Computed values

Task: estimate the r²SCAN result for an O atom (neighbours Ga at 1.81 Å (which has 3 O), Zn at 1.94 Å (4 O), Zn at 2.02 Å (4 O); 2.66 Å from the defect) at an O vacancy (charge +1; the missing O was bonded to 2 Ga and 1 Zn; nearest metals Ga at 1.4 Å, Ga at 1.7 Å, Zn at 2.6 Å, Zn at 3.1 Å and Zn at 3.2 Å) in amorphous Ga-Zn oxide (Ga:Zn = 1:5) (remark: not checked against measurements; a learned potential made the glass; the structure isn't a minimum in HSE06; this form is never the stable one in HSE06).
Answer: isotropic component of the ¹⁷O hyperfine tensor -38.4 MHz, principal ¹⁷O HFCC (smallest in magnitude) -18.9 MHz, oxygen-17 principal hyperfine parameter A of intermediate magnitude -19.2 MHz and principal ¹⁷O hyperfine coupling constant of largest magnitude -77.0 MHz

Q: What does DD-PBE0 on HSE06 geometries give for a vacancy of Al in wurtzite AlN (space group P63mc) (charge -1, spin 1, about Cs symmetry)?
A: The total spin population on the Al atoms is 0.01 electrons and the total spin population on the N atoms is 1.99 electrons.

Q: What does HISS give for a vacancy of O next to a vacancy of O in wurtzite ZnO (space group P63mc) (net spin 1 μB at charge +3 and 0 μB at charge +2) (remark: one charge is never the lowest (negative U); the pair isn't bound at some charges; this method missed its lab check)?
A: The (3+/2+) triple donor level above the valence band is 1.05 eV and the (3+/2+) triple donor level below the conduction band is 2.41 eV.

Q: What does scalar-relativistic PBE0 give for a two-atom system of uncharged Sr and Ru in free space (lowest-energy electronic solution found, vs. two non-interacting atoms) (remark: not checked against measurements)?
A: The E_int at R = 0.3 Å is 10114.0 eV, the E_int at R = 0.35 Å is 6828.3 eV, the E_int at R = 0.45 Å is 3427.6 eV, the E_int at R = 0.5 Å is 2453.3 eV, the E_int at R = 0.6 Å is 1365.7 eV and the E_int at R = 0.7 Å is 819.3 eV.

Task: estimate the B2GP-PLYP-D3(BJ)//ωB97X-D3(BJ) result for gaseous GaMe2(dmp) (name: (3-dimethylaminopropyl)dimethylgallium) (remark: not checked against measurements).
Answer: vertical ionization potential 8.32 eV and adiabatic ionisation potential (AIP) 7.26 eV

Q: What does r²SCAN+rVV10//rev-vdW-DF2 give for the reaction WCl6* + SiCl3* → WCl5* + SiCl4* on Si-terminated tetragonal WSi2(112) (remark: the same calculation in rev-vdW-DF2 missed its lab check; a lower path, on which other bonds change too, may exist; a much lower path may exist; DFT didn't follow the whole path; further bonds break past the saddle)?
A: The E_TS − E_IS, with the reactants adsorbed separately as the initial state is 2.80 eV.

Q: What does ωB97M-V/SMD//B3LYP-D4 with no outer waters give for [In(NO3)2(H2O)4]⁺(aq) (octahedral, singlet, ligand bound by 2 O; ligand, in any protonation state: nitrate)?
A: The HOMO eigenvalue is -10.866 eV, the lowest unoccupied molecular orbital (LUMO) energy (state may be diffuse) is 0.056 eV, the solvation free energy (continuum model) is -422.0 kJ/mol and the μ (center-of-mass origin) is 3.23 D.

Task: estimate the r²SCAN on r²SCAN+rVV10 geometries result for the reaction Si-O + NH3 → Si-NH2 + H-O of one molecule with one Si-O bond in organosilicate glass (SiCOH) with two methyl groups to three Si (modelled as Si27C18O45H54) (at one 1.61 Å bond picked as typical, with the attacked Si bonded to 4 O, and the leaving O to 2 Si at an angle of 139° to the bond) (remark: barely checked against measurements; the glass is a bond-switching model; probably about 0.2 eV too low, to judge by coupled cluster on molecules).
Answer: barrier height ΔE‡ relative to the infinitely separated molecule and glass 1.92 eV and activation energy relative to the molecule's lowest-energy state next to the bond 1.92 eV

Task: estimate the r²SCAN + T-matrix and Boltzmann transport result for C-site Co in 3C-silicon carbide (q = +1, Co relaxed into a vacancy–Co_i-like complex, phonon–electron scattering omitted, n_def = 1 × 10^20 cm^-3) (remark: this method missed its lab check on dopants that give free carriers; the defect's scattering is probably a little low; may not be converged in the phonon mesh).
Answer: κ_ph at T = 200 K 212 W/(m K), κ_ph at T = 400 K 140 W/(m K) and κ_ph at T = 600 K 107 W/(m K)

Task: estimate the r²SCAN ΔSCF on r²SCAN+rVV10 geometries result for a surface Co atom (bonded to 7 Si, and to Co of the adsorbate; 0.7 Å below the adsorbate-free surface's top heavy atom) beside reacted Co(CO)3(NO) (split into C2CoNO3 (on Co and Si) and CO (on Co)) on Si-terminated bare CoSi2(111) surface (outermost trilayer Si-Co-Si) (surface concentration Γ = 0.91 nm⁻²) (remark: its lab check passed, but had no case like this; its calibration, in a metal, may not carry over; other products may be lower).
Answer: binding energy E_b of the cobalt 2p3/2 level with respect to the Fermi energy after calibration to one experimental line 778.32 eV

Task: estimate the r²SCAN+rVV10 result for one Mn atom on suspended single-layer 1T-HfSe2 with a closest-spaced pair of V_Se, one per face (where the adatom comes to rest).
Answer: Bader charge of Mn 0.09 e, Mn magnetic moment (Hirshfeld) 4.03 Bohr magnetons, N↑ − N↓ 3 Bohr magnetons, shortest Mn–Se distance d_min 2.48 Å and shortest Mn–Hf distance d_min 2.79 Å

Q: What does HISS give for interstitial H near the interface of nitrided SiO2 on the polar faces of 4H-SiC (4.9 Å into the 4H-SiC from interface 1, the Si face, (0001), of 4H-SiC against nitrided SiO2, bonded to 1 C + 1 Si at charge +1, bonded to 2 Si at charge -1) (remark: one site in one model; shallow levels aren't counted; its depth differs with its charge)?
A: The equilibrium defect charge at E_F − E_V = 0, referenced to the 4H-SiC valence band is 1 e and the defect charge state with the Fermi level at the conduction band edge of 4H-SiC is -1 e.

Q: What does optB88-vdW//rev-vdW-DF2 give for the reaction Mo(N(CH3)2)2(NH2)* → Mo(N(CH3)2)2* + NH2* on Mo/N-terminated β-Mo2N(001) (remark: this method puts whole depositions too far uphill)?
A: The energy of reaction with all species adsorbed separately is -0.15 eV.

Task: estimate the harmonic transition-state theory on rev-vdW-DF2 result for the reaction CH3C(O)CHC(CH2)O* → CH3C(CH)O* + CH2CO* on Cu(111) (remark: this method missed its lab check on barriers).
Answer: lg(k_fwd/s⁻¹) at 200 °C 0.9, lg(k_fwd/s⁻¹) at 300 °C 3.3, lg(k_fwd/s⁻¹) at 400 °C 5.0 and base-10 logarithm of the per-site reverse rate constant in s⁻¹ at 300 °C and unit coverages 11.2

Q: What does GGA-PBEsol give for the band of the antisymmetric N-H stretch of NH2 bonded to Si (one mode per cell) at the reacting site before the step N-MoF5* + N2H4 → N-MoF4(NHNH2)* + HF (earlier: MoF6 binds at N-H and loses F as HF; one surface proton had also moved) on β-Si3N4(0001) with NH2 and NH coverages of 6.0 and 6.0 nm⁻² (cell area 1.5 nm²)?
A: The mean length of the bonds involved in the stretch is 1.022 Å.

Q: What does r²SCAN give for a Ga atom (bonded to 4 O at 1.82 to 1.88 Å) in amorphous 5:1:6 indium-gallium-zinc oxide (pristine, quenched model 4) (remark: such values missed their lab check; a learned potential made the glass)?
A: The NQCC C_Q for Ga-71 is 25.6 MHz and the electric field gradient asymmetry parameter is 0.08.